Computed values

Calculations on Sc2GeAs (Cmcm) with r²SCAN+rVV10 yield a D<sub>calc</sub> of 5.00 g/cc, a formation energy with respect to competing phases of 13 meV/atom, an E<sub>coh</sub> of 5.14 eV/atom and a total density of states (TDOS) at E<sub>F</sub> of 0.31 per eV per atom. With r2SCAN meta-GGA, we obtain for Pd<sub>2</sub>KO<sub>3</sub> (R-3m) a D<sub>calc</sub> of 5.00 g/cc, a formation energy with respect to competing phases of -48 meV/atom and an E<sub>coh</sub> of 3.85 eV/atom. Calculations on Co<sub>8</sub>FeZr<sub>3</sub> (P-4m2) with r2SCAN meta-GGA yield a D<sub>calc</sub> of 8.28 g/cc, a formation energy with respect to competing phases of 52 meV/atom, an E<sub>coh</sub> of 5.14 eV/atom and a total density of states (TDOS) at E<sub>F</sub> of 0.69 per eV per atom. With r2SCAN meta-GGA, we obtain for ZnPt<sub>6</sub>Ta (P4/mmm) a D<sub>calc</sub> of 19.37 g/cc, a formation energy with respect to competing phases of -39 meV/atom, an E<sub>coh</sub> of 6.05 eV/atom and a total density of states (TDOS) at E<sub>F</sub> of 0.49 per eV per atom. With r2SCAN meta-GGA, we obtain for TiNb4Mo3 (Pmmm) a D<sub>calc</sub> of 8.72 g/cc, a formation energy with respect to competing phases of 22 meV/atom, an E<sub>coh</sub> of 6.00 eV/atom and a total density of states (TDOS) at E<sub>F</sub> of 0.94 per eV per atom. With r²SCAN+rVV10, we obtain for BaPd2Bi (Pmmn) a D<sub>calc</sub> of 8.84 g/cc, a formation energy with respect to competing phases of 19 meV/atom, an E<sub>coh</sub> of 4.08 eV/atom and a total density of states (TDOS) at E<sub>F</sub> of 0.45 per eV per atom. With r2SCAN meta-GGA, we obtain for In<sub>4</sub>Ba<sub>5</sub>Te<sub>4</sub>S<sub>7</sub> (Imm2) a D<sub>calc</sub> of 4.83 g/cc, a formation energy with respect to competing phases of -5 meV/atom and an E<sub>coh</sub> of 4.04 eV/atom. Calculations on MnTiAs<sub>2</sub> (P-3m1) with r2SCAN meta-GGA yield a D<sub>calc</sub> of 6.02 g/cc, a formation energy with respect to competing phases of -25 meV/atom, an E<sub>coh</sub> of 4.19 eV/atom and a total density of states (TDOS) at E<sub>F</sub> of 0.43 per eV per atom. With r²SCAN+rVV10, we obtain for Rh<sub>2</sub>Mg<sub>3</sub>Y<sub>4</sub> (P2/m) a D<sub>calc</sub> of 4.76 g/cc, a formation energy with respect to competing phases of 24 meV/atom, an E<sub>coh</sub> of 4.27 eV/atom and a total density of states (TDOS) at E<sub>F</sub> of 0.74 per eV per atom. Calculations on In<sub>2</sub>Ag<sub>2</sub>Te<sub>3</sub>Se (C2) with r²SCAN+rVV10 yield a D<sub>calc</sub> of 5.89 g/cc, a formation energy with respect to competing phases of 6 meV/atom and an E<sub>coh</sub> of 3.08 eV/atom. Calculations on elemental manganese (Im-3m) with OFR2 yield a D<sub>calc</sub> of 8.35 g/cc and a total density of states (TDOS) at E<sub>F</sub> of 1.38 per eV per atom. In experiments on Mn (body-centred cubic), the density is 7.43 g/cm³. Calculations on RhScTe (F-43m) with r²SCAN+rVV10 yield a D<sub>calc</sub> of 7.47 g/cc, a formation energy with respect to competing phases of -77 meV/atom and an E<sub>coh</sub> of 5.35 eV/atom. Calculations on ZnCu<sub>2</sub>GeTe<sub>3</sub>S (Cm) with r²SCAN+rVV10 yield a D<sub>calc</sub> of 5.78 g/cc, a formation energy with respect to competing phases of 61 meV/atom, an E<sub>coh</sub> of 3.34 eV/atom and a total density of states (TDOS) at E<sub>F</sub> of 0.01 per eV per atom. With r2SCAN meta-GGA, we obtain for NiZr<sub>2</sub> (I4/mmm) a D<sub>calc</sub> of 7.20 g/cc, a formation energy with respect to competing phases of 69 meV/atom, an E<sub>coh</sub> of 5.56 eV/atom and a total density of states (TDOS) at E<sub>F</sub> of 0.70 per eV per atom. In experiments on NiZr2 (I4/mcm), the density is 7.234 g/cm³ (single crystal, 293 K). With r2SCAN meta-GGA, we obtain for ErMn2B6 (Immm) a D<sub>calc</sub> of 7.01 g/cc, a formation energy with respect to competing phases of -1 meV/atom and a total density of states (TDOS) at E<sub>F</sub> of 0.19 per eV per atom. Calculations on AlSe (P63/mmc) with rev-vdW-DF2 yield a D<sub>calc</sub> of 3.50 g/cc and a formation energy with respect to competing phases of -5 meV/atom.